Simulation summary

We ran DFT-r2SCAN on a Si dangling bond (backed by two Ge and one Si) with added S near the interface of HfO2/SiO2 on Si0.75Ge0.25(001) strained to Si (0.6 Å into the Si0.75Ge0.25 from interface 4, lower (001) face of Si0.75Ge0.25 against SiO2) (remark: one site in one model; shallow levels aren't counted; a lower structure may be missing; the passivant also bonds to other atoms) and found that its defect charge q stable over the whole Si0.75Ge0.25 bandgap is -1 e.
We ran HISS on a Si dangling bond (backed by three O) with B in place of the Si near the interface of SiO2 on Si0.75Ge0.25(110) strained to Si (within non-crystalline SiO2, 4.3 Å from interface no. 2) (remark: one site in one model; shallow levels aren't counted) and found that its defect charge q stable over the whole Si0.75Ge0.25 bandgap is 0.00 e.